DFT results

Calculations on trigonal C1 Cr1 Mo1 (P3m1) (in the HfMoC lattice) with WC yield a DOS within ~0.2 eV of EF of 0.928 states/eV per atom, a mean carrier speed at the Fermi energy of 2.463 10⁵ m/s, a degree of spin polarisation around EF of 55.38 % and a largest single-site spin moment (m_max) of 1.411 μ_B.

With PBE, we obtain for tetragonal C2 F1 V3 (P-4m2) (biaxial ε∥ = +1.2%, (001) plane) a DOS within ~0.2 eV of EF of 0.860 states/eV per atom, a degree of spin polarisation around EF of 26.41 %, a largest single-site spin moment (m_max) of 0.708 μ_B, a strain energy per atom of 2.938 meV/atom and an average in-plane stress (σxx + σyy)/2 (tensile > 0) of 3.630 GPa.

Calculations on hexagonal Mo1 Sn1 Te4 (P-6m2) with LDA yield a DOS within ~0.2 eV of EF of 0.400 states/eV per atom.

With vdW-DF2, we obtain for cubic Ni1 Ti2 (Fm-3m) a DOS within ~0.2 eV of EF of 1.856 states/eV per atom and a mean carrier speed at the Fermi energy of 1.873 10⁵ m/s.

Calculations on CdI2-type titanium ditelluride with PBE+D3(BJ) yield a DOS within ~0.2 eV of EF of 0.476 states/eV per atom and a mean carrier speed at the Fermi energy of 4.550 10⁵ m/s.

Calculations on hexagonal Al2 Co3 Ni3 (P-6m2) with PBEsol yield a DOS within ~0.2 eV of EF of 1.217 states/eV per atom, a degree of spin polarisation around EF of -75.33 % and a largest single-site spin moment (m_max) of 1.247 μ_B.

Calculations on CdSnS2 (P4mm) (at 1 GPa) with rev-vdW-DF2 yield a DOS within ~0.2 eV of EF of 0.183 states/eV per atom and a mean carrier speed at the Fermi energy of 3.915 10⁵ m/s.

Calculations on cubic Al1 B1 Ti3 (Pm-3m) (-1.2% strain applied along the [110] axis) with PBE yield a DOS within ~0.2 eV of EF of 0.610 states/eV per atom, a strain energy per atom of 1.601 meV/atom and an applied uniaxial stress (σ > 0 for tension) of -2.712 GPa.

Calculations on rhombohedral Co3 Pd1 (R-3m) with PBE yield a DOS within ~0.2 eV of EF of 1.170 states/eV per atom, a mean carrier speed at the Fermi energy of 2.848 10⁵ m/s, a degree of spin polarisation around EF of -71.96 % and a largest single-site spin moment (m_max) of 1.773 μ_B.

With r2SCAN, we obtain for hexagonal Cu1 Mg1 O2 (P-6m2) a DOS within ~0.2 eV of EF of 0.430 states/eV per atom and a mean carrier speed at the Fermi energy of 2.986 10⁵ m/s.

With r2SCAN, we obtain for cubic perovskite SrNbO₃ a DOS within ~0.2 eV of EF of 0.235 states/eV per atom.

With r2SCAN, we obtain for trigonal C1 Pb1 Sn1 V1 (P3m1) a DOS within ~0.2 eV of EF of 0.531 states/eV per atom, a mean carrier speed at the Fermi energy of 3.497 10⁵ m/s, a degree of spin polarisation around EF of -1.35 % and a largest single-site spin moment (m_max) of 2.143 μ_B.

With r2SCAN+D3(BJ), we obtain for rhombohedral silver (R-3m) a DOS within ~0.2 eV of EF of 0.266 states/eV per atom and a mean carrier speed at the Fermi energy of 13.79 10⁵ m/s.

Calculations on orthorhombic C1 Hf3 N2 (Immm) with revPBE yield a DOS within ~0.2 eV of EF of 0.254 states/eV per atom.

Calculations on a free-standing 2D crystal of Pd1 S4 Se2 Ta2 with PBE yield a DOS within ~0.2 eV of EF of 0.147 states/eV per atom.

Calculations on tetragonal cupric oxide (P4₂/mmc) (+2.4% strain applied along the [001] axis) with LAK yield a DOS within ~0.2 eV of EF of 0.555 states/eV per atom, a mean carrier speed at the Fermi energy of 2.955 10⁵ m/s, a strain energy per atom of 4.774 meV/atom and an applied uniaxial stress (σ > 0 for tension) of 5.946 GPa.

Calculations on orthorhombic Si4 Ta1 Ti3 (Pmmm) with revPBE+SOC yield a DOS within ~0.2 eV of EF of 0.574 states/eV per atom.

Calculations on tetragonal C3 Ge2 Si5 (I-4m2) (uniaxial [001] strain of +3.6%, laterally clamped) with LDA yield a DOS within ~0.2 eV of EF of 0.243 states/eV per atom.

With r2SCAN, we obtain for rhombohedral ordered CdSe₀.₅Te₀.₅ (R-3m) a DOS within ~0.2 eV of EF of 0.220 states/eV per atom and a mean carrier speed at the Fermi energy of 4.504 10⁵ m/s.

Calculations on orthorhombic Ta3 Zn1 (Pmm2) with PBE yield a DOS within ~0.2 eV of EF of 0.897 states/eV per atom and a mean carrier speed at the Fermi energy of 3.005 10⁵ m/s.

Calculations on monoclinic N2 Ta1 Ti1 (Cm) with r2SCAN yield a DOS within ~0.2 eV of EF of 0.550 states/eV per atom.

With PBEsol, we obtain for orthorhombic nitinol (Pmma) (at 9 gigapascals) a DOS within ~0.2 eV of EF of 1.000 states/eV per atom, a mean carrier speed at the Fermi energy of 2.841 10⁵ m/s and an enthalpy relative to the CsCl-type phase of -39.81 meV/atom.

Calculations on Zr4Al2CN (P-3m1) (-4.5% uniaxial strain along [11-20]) with r2SCAN yield a DOS within ~0.2 eV of EF of 0.355 states/eV per atom.

With r2SCAN, we obtain for rhombohedral C1 Hf1 Si1 W1 (R3m) a DOS within ~0.2 eV of EF of 0.250 states/eV per atom and a mean carrier speed at the Fermi energy of 3.685 10⁵ m/s.